Calculations on Zr(NMe2)4 adsorbed on bare In0.5Ga0.5As(110) (undissociated, 0.51 molecules/nm²) with r²SCAN+rVV10 (remark: the alloy is an ordered stand-in) yield a shortest bond from adsorbate Zr to surface As of 2.88 Å, a shortest bond from adsorbate N to surface In of 2.33 Å, a shortest bond from adsorbate N to surface Ga of 2.06 Å, a largest change in Zr-N bond length on adsorption of 0.181 Å and a largest change in C-N bond length on adsorption of 0.025 Å.